First-principles data

* hydroxylated m-HfO₂(1̄11) surface with terminal OH, bridging OH and H₂O coverages of 2.3, 2.3 and 2.3 nm⁻², surface Hf atom (bonded to 7 O; 2.6 Å below the surface's top heavy atom; one of 9 alike): r2SCAN ΔSCF on r2SCAN+rVV10 geometries (remark: its lab check passed, but had no case like this; its calibration, in a metal, may not carry over; less sure for a transition metal in a compound) core-level Hf 4f7/2 binding energy (from the vacuum level, calibrated to one measured line) 21.05 eV
* hydroxylated α-cristobalite SiO₂(101) (single silanols, 4.9 OH/nm²), Hf atom (in C6H17HfN2; bonded to H and 2 N, and to 2 O of the surface) of the adsorbed product of the step O-Hf(NEtMe)3* + H2 → O-HfH(NEtMe)2* + HNEtMe (earlier: Hf(NEtMe)4 binds at O-H and loses NEtMe as HNEtMe), adsorbate coverage of 0.61 per nm²: r2SCAN ΔSCF on r2SCAN+rVV10 geometries (remark: its lab check passed, but had no case like this; its calibration, in a metal, may not carry over; the product may have lower forms; less sure for a transition metal in a compound) core-level Hf 4f7/2 binding energy (from the vacuum level of the adsorbate-free surface, calibrated to one measured line) 20.95 eV